Simulation summary

## non-crystalline InGaZnO4 formed by cooling at 3 kelvin per picosecond, O atom (bonded to 1 In and 3 Zn; 3.34 Å from the defect) at an O vacancy holding one H (charge +1; as H on metal; the missing O was bonded to 2 Ga and 1 Zn; nearest metals Ga at 1.8 Å, Ga at 2.0 Å, Zn at 2.7 Å, Zn at 2.9 Å and Zn at 3.2 Å)
HSE06 on r2SCAN geometries results
remark: such values missed their lab check; a learned potential made the glass
electric quadrupole coupling constant C_Q of the O-17 nucleus: 0.89 MHz

## monoclinic HfO2 (#14), As_O center, charge +2, spin 1/2, on the O site with 3 Hf at a mean 2.08 Å, about C1 symmetry, nucleus: As with 1 O at 1.91 Å and 3 Hf at 2.56 to 2.83 Å, part of the defect and with the most spin
PBEsol on HSE06 geometries results
remark: this charge is never the stable one; the isotropic part lacks core polarization; in a test radical the isotropic part was over 25% off the all-electron value
isotropic hyperfine coupling to arsenic-75: 199 MHz
⁷⁵As anisotropic hyperfine constant b (A∥ = a + 2b): 190 MHz

## gaseous Al(CH3O)(CH3)2
ωB97X-D3(BJ) results
molecular dipole moment: 1.07 D

## TiN (#225), B_i center, most stable site, B taken from B2H6 with release of H2
PBEsol on rescaled r2SCAN geometries results
remark: not checked against measurements
solution energy E_sol excluding zero-point energy: 4.76 eV
ZPE-corrected solution energy (ZPE from r2SCAN): 4.45 eV

## P2* → 2 P* on Ir(111)
harmonic transition-state theory on RPBE//rev-vdW-DF2 results
log10(k1/s⁻¹), forward step, T = 200 °C: 11.8
log10(k1/s⁻¹), forward step, T = 300 °C: 11.9
log10(k1/s⁻¹), forward step, T = 400 °C: 12.0
log10 of the reverse reaction rate per site in s⁻¹ at unit coverages and 300 °C: 2.6

## O on As's site near the interface of Al2O3 on As-terminated In0.5Ga0.5As(001), 4.4 Å into the In0.5Ga0.5As from interface 1, the upper As-terminated (001) face of In0.5Ga0.5As against Al2O3
HISS results
remark: one site in one model; a metastable level in HSE06; includes a wider rearrangement of the stack; the same calculation in HSE06 missed its lab check
0/-1 trap level above the In0.5Ga0.5As valence band edge: 0.40 eV

## CH2C adsorbed on the (110) facet of Al3Ti with Al as the terminating layer
rev-vdW-DF2 results
nearest-neighbour C_ads–Al_surf distance: 1.96 Å
nearest-neighbour C_ads–Ti_surf distance: 2.19 Å
r(C–C) within the adsorbate: 1.40 Å
C-H bond length of the adsorbed species: 1.10 Å

## breaking of the Ge-O bond in a cluster model of GeO2, Ge(OH)3-OGeH3, on reaction with H3PO4 in the aqueous phase, 3 further explicit waters, etchant at 1 mol/L, associative path
LC-ωPBE-D3(BJ)/SMD//B3LYP-D4 results
remark: this method missed its lab check
Gibbs free energy barrier at 25 °C (largest rise from the reactants or any preceding minimum): 39.8 kJ mol⁻¹
base-10 logarithm of the per-bond Eyring rate in s⁻¹ at 25 °C and an etchant concentration of 1 mol L⁻¹: 5.8